Calculated properties

Task: estimate the r2SCAN+rVV10 result for the etch step (*Si)2(*SiH)SnH + HCl(g) → (*Si)(*SiH)SnHCl + *SiH (HCl breaking the Sn-Si back bond; Sn in place of the reacting Si atom) on Si(100)-(2×1):H with one H per dimer atom (in-plane cell area of 1.18 nm²).
Answer: d(Sn–Cl) of the new bond in the product 2.37 angstrom and d(Si–H) of the new bond in the product 1.48 angstrom